Pd_Co at the B-type CoSi2(111)/Si(111) interface, 1.95×10¹⁴/cm² | HSE (remark: the contact is strongly strained; an idealized interface; the same calculation in r2SCAN failed its lab check) | energy at the Co site in the second atomic layer of CoSi2 relative to the main interface site 0.00 eV | dopant energy on the Co sublattice deep inside CoSi2, relative to the primary interface site -0.62 eV